Calculated properties

formula  symmetry  case  theory  remark  surface energy [J/m²]
aluminium orthovanadate (AlVO4)  P3121, #152  (01-12) slab  r²SCAN  -  0.77
Nb2Mn3Si  P63/mmc  (10-10) surface  r²SCAN  -  2.38
Tc2CrO2F7  C2, #5  (0 1 1) slab  r2SCAN+U  may be polar  0.99
CaNaSb  P4/nmm, #129  (2 1 1) slab  r²SCAN  -  0.52